First-principles data

| Compound | Symmetry | Theory | Result |
|---|---|---|---|
| In₂Au₆Ag | P4₂/mnm | r2SCAN meta-GGA | electronic density of states N(EF) with SO coupling 0.24 per eV per atom |
| CoPtO4 | Fdd2 | r2SCAN+U | electronic density of states N(EF) with SO coupling 0.25 per eV per atom |
| Sc₂YSb | Cmcm | r2SCAN+rVV10 | electronic density of states N(EF) with SO coupling 0.57 per eV per atom |
| CoFeW | Imma | r2SCAN meta-GGA | electronic density of states N(EF) with SO coupling 1.11 per eV per atom; cohesive energy with SOC 5.50 eV/atom |
| Rh₂Ta | Cmmm | r2SCAN meta-GGA | electronic density of states N(EF) with SO coupling 0.40 per eV per atom; cohesive energy with SOC 6.65 eV/atom |
| AlPu₃ | Pm3̄m | r2SCAN meta-GGA | electronic density of states N(EF) with SO coupling 1.03 per eV per atom |
| titanium nickel tin (TiNiSn) | Pnma | r2SCAN meta-GGA | electronic density of states N(EF) with SO coupling 0.69 per eV per atom |
| Sn₂HfSc₃C₂ | P3m1 | r2SCAN meta-GGA | electronic density of states N(EF) with SO coupling 0.38 per eV per atom |
| Zr₂HfC₂ | Immm | r2SCAN meta-GGA | electronic density of states N(EF) with SO coupling 0.44 per eV per atom; cohesive energy with SOC 7.32 eV/atom |
| AlPtNiZr | F4̄3m | r2SCAN meta-GGA | electronic density of states N(EF) with SO coupling 0.67 per eV per atom; cohesive energy with SOC 5.56 eV/atom |
| Y2RhSn2 | C2/m | r2SCAN meta-GGA | electronic density of states N(EF) with SO coupling 0.47 per eV per atom |
| SnGa₄Ag₅ | C2/m | r2SCAN meta-GGA | electronic density of states N(EF) with SO coupling 0.32 per eV per atom |
| IrRh₃Nb₄ | Pmmm | r2SCAN meta-GGA | electronic density of states N(EF) with SO coupling 0.79 per eV per atom; cohesive energy with SOC 6.43 eV/atom |
| Ir₇CoFe₄ | P3̄m1 | r2SCAN meta-GGA | electronic density of states N(EF) with SO coupling 0.89 per eV per atom; cohesive energy with SOC 5.71 eV/atom |
| Zn₂AuZr | Cmcm | r2SCAN meta-GGA | electronic density of states N(EF) with SO coupling 0.42 per eV per atom |
| SnMgSr | Pnma | r2SCAN meta-GGA | electronic density of states N(EF) with SO coupling 0.03 per eV per atom |
| Sc3TaFe8 | P3m1 | r2SCAN meta-GGA | electronic density of states N(EF) with SO coupling 0.33 per eV per atom; cohesive energy with SOC 4.84 eV/atom |
| W₄Ta₅ | I4/mmm | r2SCAN meta-GGA | electronic density of states N(EF) with SO coupling 0.87 per eV per atom; cohesive energy with SOC 7.60 eV/atom |
| Ba2IrAuC | P4/mmm | r2SCAN meta-GGA | electronic density of states N(EF) with SO coupling 0.44 per eV per atom |
| Sn₆InBa | Amm2 | r2SCAN meta-GGA | electronic density of states N(EF) with SO coupling 0.43 per eV per atom |
| Co2Te3Se | C2/m | r2SCAN+rVV10 | electronic density of states N(EF) with SO coupling 0.50 per eV per atom |
| GaAu₁₄Cu | Amm2 | r2SCAN meta-GGA | electronic density of states N(EF) with SO coupling 0.31 per eV per atom |
| ThY₂Cs₃S₆ | C2/m | r2SCAN+rVV10 | electronic density of states N(EF) with SO coupling 0.31 per eV per atom |
| InSbTe₄ | C2/m | r2SCAN+rVV10 | electronic density of states N(EF) with SO coupling 0.46 per eV per atom |
| SnPt₃ | P6₃/mmc | r2SCAN meta-GGA | electronic density of states N(EF) with SO coupling 0.41 per eV per atom |
| Ba2CuSnS5 | Cmc21 | r2SCAN+rVV10 | electronic density of states N(EF) with SO coupling 0.31 per eV per atom |
| Au₂GeTe₃ | Imm2 | r2SCAN+rVV10 | electronic density of states N(EF) with SO coupling 0.23 per eV per atom |
| NpEu₂SrO₆ | C2/m | r2SCAN meta-GGA | electronic density of states N(EF) with SO coupling 1.09 per eV per atom |
| PtNi₃V₂ | Pmm2 | r2SCAN meta-GGA | electronic density of states N(EF) with SO coupling 0.75 per eV per atom; cohesive energy with SOC 5.01 eV/atom |
| Pt14AuIn | Amm2 | r2SCAN meta-GGA | electronic density of states N(EF) with SO coupling 1.26 per eV per atom |
| SnTaZr | P4/nmm | r2SCAN meta-GGA | electronic density of states N(EF) with SO coupling 0.46 per eV per atom |
| PtPd₆Ca₃B₂ | R3̄m | r2SCAN meta-GGA | electronic density of states N(EF) with SO coupling 0.17 per eV per atom |